- Si at the Σ3 (112)[1-10] symmetric tilt grain boundary in bcc W, most stable site, one solute atom per 0.74 nm²: r²SCAN distance between the silicon solute and its closest tungsten neighbor 2.66 Å, Bader charge of the Si solute -0.44 e, Voronoi volume VV of solute Si 15.9 Å³